Calculated properties

PtNi3Ge4 in Pm by MS0 (remark: doubtful: it includes the strain energy of another functional's geometry) -> heat of formation -0.4 eV per atom
Au3Ag2In in Pmmn, neutral Ag vacancy, 24-atom cell, from the pure elements by rMS-RPBEl (remark: doubtful: it includes the strain energy of another functional's geometry) -> ΔE_f 0.6 eV